Simulation summary

Compound & Space group & Functional & ρ [g/cc] & Energy relative to competing phases [meV/atom] & Cohesive energy [eV/atom] \\
\hline
Al3Ba3N5 & P213 & r²SCAN & 4.75 & 160 & 4.77 \\
Se3Si2 & P-31m & r²SCAN & 3.47 & 14 & 3.84 \\